Calculated properties

Calculations on a near-interface Si dangling bond backed by three O, SiO₂ on Si₀.₇₅Ge₀.₂₅(110) strained to Si (4.3 Å into the amorphous SiO2 from interface 2, total charge 0, reaction: Si-H + H2O → Si-OH + H2) with r2SCAN meta-GGA (remark: one path at one site in one model; may include a change elsewhere in the stack; not checked against measurements) yield an energy of the initial state relative to the neutral passivated site alone and H2O in the gas of 0.33 eV, an energy of the transition state relative to the neutral passivated site alone and H2O in the gas of 1.21 eV and an energy of the final state relative to the neutral passivated site alone and H2O in the gas of -0.91 eV. Calculations on dangling bond on a silicon atom with two Si and one O nearest neighbors, in the vicinity of the SiO₂/Si(001) interface (1.2 Å into the Si from interface 1, total charge 0, reaction: Si-F + H2O → Si-OH + HF) with RPBE (remark: one path at one site in one model; not checked against measurements) yield an energy of the initial state relative to the neutral passivated site alone and H2O in the gas of -0.14 eV, an energy of the transition state relative to the neutral passivated site alone and H2O in the gas of 1.69 eV and an energy of the final state relative to the neutral passivated site alone and H2O in the gas of 0.62 eV.